First-principles data

* ScTaO4 (I41md), W substituting for Ta, 1 in 6: DFT-PBE (remark: doubtful: it includes the strain energy of another functional's geometry) energy of substitution 3.6 eV
* trigonal Hf2TiS3Se3 (P3m1, No. 156), chlorine substitutional on selenium (site 1 of 3), sublattice concentration 1/12: PBE+D3(BJ) energy of substitution -0.9 eV
* trigonal WMoSeTe3 (P3m1, No. 156), antimony substitutional on selenium, sublattice concentration 1/4: optB88-vdW (remark: doubtful: it includes the strain energy of another functional's geometry) energy of substitution 1.6 eV
* cubic AuLi3 (Fm-3m, No. 225), platinum substitutional on gold, sublattice concentration 1/8: DFT (r2SCAN) (remark: doubtful: it includes the strain energy of another functional's geometry) energy of substitution -0.1 eV
* rhombohedral HfTi4N5 (R-3m, No. 166), phosphorus substitutional on nitrogen (site 2 of 3), sublattice concentration 1/20: SevenNet-l3i5 (machine-learned potential) energy of substitution 2.8 eV
* orthorhombic AgAl3 (Cmmm, No. 65), lead substitutional on aluminum (next to 4 Ag and 8 Al), sublattice concentration 1/24: MACE-MPA-0 (machine-learned potential) energy of substitution 1.1 eV
* tetragonal RhAl3 (P4/mmm, No. 123), zinc substitutional on rhodium, sublattice concentration 1/8: SevenNet-0 (machine-learned potential) energy of substitution 2.5 eV
* Sn2Si3Ge5 (Cm), Sb substituting for Sn (site 2 of 2), 1 in 6: DFT (LDA) energy of substitution 0.6 eV
* trigonal GeBi2Sb2Te7 (P3m1, No. 156), bromine substitutional on tellurium (site 2 of 7), sublattice concentration 1/21: rev-vdW-DF2 (remark: doubtful) energy of substitution -0.2 eV
* monoclinic SiGe (P2_1/m, No. 11), arsenic substitutional on germanium (next to 3 Ge and 1 Si), in-plane biaxial strain of -1.2%, (001) orientation (pseudocubic {110}), 1-in-16 substitution: SevenNet-l3i5 (machine-learned potential) energy of substitution 0.3 eV
* HfTa2C3 (C2/m), Nb substituting for Ta, 1 in 10: PET-MAD-S 1.6 (machine-learned potential) energy of substitution 0.0 eV
* Heusler FeCo2Ge (Fm-3m, No. 225), manganese substitutional on cobalt, sublattice concentration 1/16: SCAN (remark: doubtful: it includes the strain energy of another functional's geometry) energy of substitution 0.7 eV
* orthorhombic HfSnO4 (Pmn2_1, No. 31), bismuth substitutional on tin, sublattice concentration 1/4: DFT-PBE energy of substitution 2.5 eV
* Zr2Ir (I4/mcm), Cu substituting for Ir, 1 in 8: DFT (r2SCAN) energy of substitution 2.0 eV
* trigonal TaMoS3Se (P3m1, No. 156), bismuth substitutional on sulfur (site 1 of 3), sublattice concentration 1/12: optB88-vdW (remark: doubtful: it includes the strain energy of another functional's geometry) energy of substitution 2.5 eV
* BPS4 (I-4), Ge substituting for B, 1 in 5: DFT-PBEsol energy of substitution 1.7 eV
* Tl3AsS3 (R3m), Si substituting for As, 1 in 4: DFT-PBEsol energy of substitution -0.2 eV
* Mo3Sb7 (Im-3m), P substituting for Sb (7-fold site), 1 in 28: TPSS (remark: doubtful: it includes the strain energy of another functional's geometry) energy of substitution 0.0 eV
* rhombohedral TiNbH4 (R-3m, No. 166), zirconium substitutional on titanium, sublattice concentration 1/4: optB88-vdW (remark: doubtful: it includes the strain energy of another functional's geometry) energy of substitution -0.1 eV
* hexagonal NbWS4 (P-6m2, No. 187), bismuth substitutional on niobium, sublattice concentration 1/4: rVV10 energy of substitution 5.0 eV
* omeiite (OsAs2), antimony substitutional on arsenic, sublattice concentration 1/16: PET-OMat-S+D3(BJ) (machine-learned potential) energy of substitution 0.5 eV
* hexagonal MgBi (P-6m2, No. 187), gold substitutional on bismuth, +1% (0001) epitaxial strain, dopant fraction 1/18: DFT-PBEsol (remark: doubtful) energy of substitution -0.5 eV
* InGa5P6 (P3m1), Ge substituting for Ga (site 3 of 5), 1 in 15: DFT (LDA) (remark: doubtful: it includes the strain energy of another functional's geometry) energy of substitution 1.4 eV
* trigonal HfSeTe (P3m1, No. 156), bromine substitutional on selenium, sublattice concentration 1/9: MACE-MPA-0 (machine-learned potential) (remark: doubtful: it includes the strain energy of another functional's geometry) energy of substitution 0.0 eV